compound; symmetry; case; functional; result
NaFeP; P4/nmm; -; PBEsol; volume 15.7 Å^3/atom
Mo2S2SeTe; Cm; sheet, 2 layers; HSEsol; theoretical electronic band gap 1.31 eV
Sc₂WBiO₈; Cmmm; neutral bismuth-on-scandium antisite (Bi_Sc), 24-atom cell; PBEsol; density of states within about 0.4 eV of the Fermi energy 0.115 states/eV per atom
InGa₅S₆; P3m1; cadmium replacing indium (Cd_In), 1 in 4; r2SCAN+D3(BJ); substitutional energy 1.43 eV